Simulation summary

| formula | symmetry | system | functional | remark | result |
|---|---|---|---|---|---|
| NiCuAl₂ | P4/mmm, no. 123 | - | PET-OMat-S (machine-learned potential) | - | min. optical phonon freq. at Γ (imag. as negative) 145.2 cm^-1 |
| NiCo₂Ag | P4/mmm, no. 123 | - | DFT (PBE) | - | average volume per atom 12.6 Å^3/atom |
| MgZnSn2O6 | R3 | +1.5% biaxial strain in the (0001) plane, other dimensions held | PBE0@PBE | - | calculated min. direct gap 4.434 eV |
| B2 AuZn | Pm-3m, no. 221 | -1% (001) biaxial strain | DFT (PBEsol) | without LO-TO splitting | highest Γ-point phonon frequency 148 cm^-1 |
| V2Nb2MoC5 | R-3m | - | MACE-MPA-0 (machine-learned potential) | - | formation energy from the elements -0.34 eV per atom |
| ZnGeO₂ | Cmc2₁, no. 36 | - | rev-vdW-DF2 | - | formation energy from the elements -1.32 eV per atom |
| NbW3Se8 | P-6m2 | - | PBE+D3(BJ) | - | density of states within about 0.4 eV of the Fermi energy 0.219 states/eV per atom |
| MgS₂ | R-3m, no. 166 | C2/m starting geometry | r2SCAN meta-GGA | without LO-TO splitting | highest Γ-point phonon frequency 522 cm^-1 |